Computed values

compound & symmetry & case & theory & c-axis κ$_{lat}$ at 300 K from first-principles Boltzmann transport (r²SCAN) [W m-1 K-1] \\
\hline
Sc4SeS5 & Pmmm & temperature: 300, grain: 20 & r²SCAN+rVV10 & 5.65 \\
BaSe4SnTl2 & P-421c & temperature: 300 & r²SCAN+rVV10 & 0.30 \\
CsKPdC$_2$ & P3m1 & temperature: 300 & DFT-r2SCAN & 8.17 \\
MoSiP3 & P-3m1 & temperature: 300 & r²SCAN+rVV10 & 2.12 \\
GaSi$_4$C$_4$N & R3m & temperature: 300 & DFT-r2SCAN & 76.09 \\
AlSiS$_3$ & R-3 & temperature: 300 & r²SCAN+rVV10 & 2.71 \\
BaLu$_2$ZnO$_5$ & Pnma & temperature: 300 & DFT-r2SCAN & 4.36 \\
SnSeS & P-3m1 & temperature: 300 & r²SCAN+rVV10 & 0.89 \\
Be$_2$GeSiN$_4$ & Pmn2$_1$ & temperature: 300 & DFT-r2SCAN & 81.55 \\
ZnAlAsS & R3m & temperature: 300 & DFT-r2SCAN & 17.17 \\
TaCoSi & F-43m & temperature: 300 & DFT-r2SCAN & 33.31 \\
SnP$_2$O$_6$ & R-3 & temperature: 300, grain: 20 & DFT-r2SCAN & 14.89 \\
ScSbO$_4$ & P2/c & temperature: 300 & DFT-r2SCAN & 18.03 \\
LiBe2BO4 & I-4 & temperature: 300 & DFT-r2SCAN & 87.69 \\
PbAl$_2$O$_4$ & Ama2 & temperature: 300 & DFT-r2SCAN & 1.91 \\
Zn$_2$BiSb$_3$ & P4$_1$ & temperature: 300 & r²SCAN+rVV10 & 3.56 \\
PbThTe$_3$ & Fddd & temperature: 300 & DFT-r2SCAN & 0.65 \\
BeSiO3 & Ibam & temperature: 300 & DFT-r2SCAN & 30.25 \\
LaCd2ZnP3 & Cmcm & temperature: 300 & r²SCAN+rVV10 & 1.55 \\
Hg2CdZnS4 & I-42m & temperature: 300 & r²SCAN+rVV10 & 0.68 \\
AlAsO4 & Cmmm & temperature: 300 & DFT-r2SCAN & 69.10 \\
Ra$_2$TiSi$_2$O$_8$ & P4bm & temperature: 300 & DFT-r2SCAN & 0.99 \\
MgAl$_2$As$_2$Se & Imm2 & temperature: 300 & r²SCAN+rVV10 & 27.30 \\
GaAl$_4$As$_5$ & I-4 & temperature: 300 & DFT-r2SCAN & 44.26 \\